Calculated properties

SiCl4 adsorbed on Pt(111), with a quarter layer of O in fcc hollows (2×2), coverage 0.94 per nm², intact
functional: rev-vdW-DF2
remark: partly dissociated, with a bond stretched by over 18%; at best metastable, as a reacted form is lower in r2SCAN+rVV10; a bond of the surface opens
d_min(Si_ads-O_surf): 1.74 angstrom

SiCl4 adsorption complex on OH-covered amorphous Al2O3, with 7.2 OH groups/nm², coverage 0.90 per nm², intact
functional: r²SCAN+rVV10
remark: one small patch, and a learned potential made the glass; the surface is metastable, as it has a lower form; a bond of the surface opens
d_min(Si_ads-O_surf): 1.73 angstrom
minimum H-bond length, surface O-H···Cl (H···acceptor distance): 2.55 angstrom
maximum change in Si–Cl bond length upon adsorption: 0.224 angstrom

SiH2 adsorbed on α-cristobalite SiO2(101) with 4.9 single silanols per nm², coverage 0.61 per nm², intact
functional: r²SCAN+rVV10
remark: at best metastable, as a reacted form is lower in r2SCAN+rVV10
d_min(Si_ads-O_surf): 1.97 angstrom
maximum change in Si–H bond length upon adsorption: -0.018 angstrom

SiH2Cl2 adsorption complex on OH-covered amorphous InGaZnO4, with 6.9 OH groups/nm², coverage 0.86 per nm², intact
functional: r²SCAN+rVV10
remark: one small patch, and a learned potential made the glass; the surface is metastable, as it has a lower form; at best metastable, as a reacted form is lower in r2SCAN+rVV10
d_min(Si_ads-O_surf): 1.84 angstrom
minimum H-bond length, surface O-H···Cl (H···acceptor distance): 2.08 angstrom
maximum change in Si–Cl bond length upon adsorption: 0.275 angstrom
maximum change in Si–H bond length upon adsorption: -0.003 angstrom